First-principles data

Compound	Space group	Functional	Theoretical band gap [eV]
WCo3Ni4	I4/mmm	OFR2	0.00